Simulation summary

LAK on r2SCAN geometries predicts that a Ga atom (bonded to 4 O; 3.79 Å from the defect) at an O vacancy with one H 2.2 Å away (charge -1; as H on metal; the missing O was bonded to 2 Ga and 1 Zn; the metals nearest to the vacant site are Ga at 1.2 Å, Zn at 1.9 Å, Ga at 2.4 Å, Ga at 2.7 Å and Zn at 3.1 Å) in amorphous gallium zinc oxide with an atomic Ga:Zn ratio of 2:1 (remark: such values missed their lab check; a learned potential made the glass; metals trap two of the electrons) has a ⁷¹Ga QCC (C_Q) of 19.4 MHz.
binary-encounter-Bethe (BEB) theory on G0W0 levels//ωB97X-D3(BJ) gives gaseous nPrCHO (name: butanal) (remark: not checked against measurements) an electron energy at the ionization cross section maximum of 79 eV.
HISS predicts that amorphous indium gallium oxide (In:Ga = 1:5 in atomic ratio) with interstitial fluorine (EF = E_CBM, μ = ½E(F2)) (remark: a learned potential made the glass; not checked against measurements) has a standard deviation of the formation energy over sites, charge state -1 of 0.21 eV.
r2SCAN on r2SCAN+rVV10 geometries predicts that a surface Ir atom (bonded to 9 Ir, and to Cl of the adsorbate; 1.2 Å below the adsorbate-free surface's top heavy atom; one of 2 alike) beside reacted NbCl5 (split into Cl4Nb (on Ir and O) and Cl (on Ir)) on Ir(111) slab with a p(2×2) array of O adatoms in threefold fcc positions (¼ monolayer) (surface coverage 0.98 nm⁻²) (remark: other products may be lower) has a net Bader charge of the iridium atom in the ground state of 0.16 e, a Bader charge of Ir with the core hole (hole charge included) of -0.03 e and an initial-state ΔBE(Ir 4f7/2) range across like atoms (max − min) of 0.09 eV.
DD-r2SCAN predicts that the (C(O)–Cu(i)) defect complex in α-quartz SiO2 (M_tot = 1 μ_B at q = 0, M_tot = 0 μ_B at q = -1, metastable state at q = 0) (remark: such values missed their lab check) has a Franck–Condon relaxation energy in charge state 0 after a vertical transition from charge state -1 of 1.49 eV and a Franck–Condon relaxation energy in charge state -1 after a vertical transition from charge state 0 of 1.29 eV.
DFT-r2SCAN predicts that a Ga atom (bonded to 4 O; 3.35 Å from the defect) at an O vacancy (charge 0; the missing O was bonded to 2 Ga and 1 Zn; nearest metals Ga at 1.5 Å, Ga at 1.6 Å, Zn at 2.4 Å, Ga at 3.3 Å and Zn at 3.5 Å) in amorphous In-Ga-Zn oxide (In:Ga:Zn = 1:3:6) (remark: such values missed their lab check; a learned potential made the glass) has a ⁷¹Ga QCC (C_Q) of 11.2 MHz and a ηQ of 0.58.
r2SCAN+rVV10 predicts that polar orthorhombic (Pca21) Hf0.5Zr0.5O2 ((011) film at -2% biaxial strain, one quasi-random Hf16Zr16O64 cell, uniform polarization reversal with the polar and spacer layers swapping roles) has a mean displacement of the anion sublattice relative to the cation sublattice of 0.593 angstrom and a path-averaged effective charge of an anion of -1.98 e.
PBE0-D3(BJ)//ωB97X-D3(BJ) gives the gas-phase reaction Ru(cod)(CO)2 + CH4 → RuH(CH3)(cod)(CO)2 (cod: 1,5-cyclooctadiene) (remark: the same calculation in ωB97M-V missed its lab check on transition metals' reaction enthalpies) a reaction enthalpy ΔHr (298 K) of 4.1 kJ/mol.
HSE06 at r2SCAN's lattice gives the (Mg(Hf)–S(O)) defect complex in m-HfO2 (charge state +2, 3-fold coordinated O site, C1 symmetry) an average S–O bond length over 2 bonds to the defect S of 1.581 angstrom.
DFT-r2SCAN gives a Zn atom (bonded to 5 O; 3.38 Å from the defect) at an O vacancy (charge 0; the missing O was bonded to 1 Ga and 2 Zn; nearest metals Ga at 1.5 Å, Zn at 1.5 Å, Zn at 2.1 Å, Ga at 3.2 Å and Zn at 3.4 Å) in amorphous gallium zinc oxide with an atomic Ga:Zn ratio of 1:2 (remark: not checked against measurements; a learned potential made the glass; with the core hole its sign may differ) an initial-state zinc 1s core-electron binding energy minus its mean value in the film without defects of 0.06 eV and an initial-state contribution to the Zn 1s binding energy shift, referenced to the same atom with no defect present of 0.08 eV.
DFT-r2SCAN predicts that Mg(Ti) in anatase TiO2 (space group I4_1/amd) (N↑ − N↓ equivalent to 2 μB at q = +2 and 1 μB at q = +1) (remark: the same atoms are lower as another defect; one charge would lose its carrier to a band; the host itself traps this carrier about as well; this method missed its lab check) has a (2+/+) charge transition level above the VBM of -0.05 eV and a (2+/+) charge transition level below the CBM of 2.57 eV.
r2SCAN on r2SCAN+rVV10 geometries predicts that a surface Si atom (bonded to 3 Ge, and to B of the adsorbate; level with the adsorbate-free surface's top heavy atom) beside the adsorbed product of the step Si-H* + BCl3 → Si-BCl2* + HCl on H:Si0.5Ge0.5(100)-(2×1) with both atoms of every dimer singly H-terminated (surface coverage 0.82 nm⁻²) (remark: one random arrangement of the alloy; the product may have lower forms) has a net Bader charge of the silicon atom in the ground state of 0.82 e and a Bader charge of Si with the core hole (hole charge included) of -0.50 e.